HSE06 on r2SCAN geometries gives a Ga atom (bonded to 4 O; 3.64 Å from the defect) at an O vacancy holding one H (charge +1; as H on metal; the missing O was bonded to 1 In and 2 Ga; nearest metals Ga at 1.9 Å, Ga at 2.1 Å, In at 2.2 Å, Ga at 3.6 Å and Ga at 3.6 Å) in amorphous In-Ga oxide (In:Ga = 1:5) (remark: such values missed their lab check; a learned potential made the glass) a ⁷¹Ga quadrupolar coupling constant C_Q of 33.0 MHz.
r²SCAN gives a Ga atom (neighbours O at 1.82, 1.84, 1.89 and 1.90 Å; nearest metal Ga at 3.06 Å; 2.35 Å from the defect) at interstitial H (charge +1; as a hydroxyl; nearest metals Ga at 2.4 Å, Ga at 2.5 Å, Ga at 2.7 Å, Ga at 3.1 Å and Ga at 3.4 Å) in amorphous Ga-Zn-O with Ga:Zn = 5:1 (remark: such values missed their lab check; a learned potential made the glass; includes a lasting rearrangement of the glass) a ⁷¹Ga quadrupolar coupling constant C_Q of 16.4 MHz and a quadrupolar asymmetry of 0.77.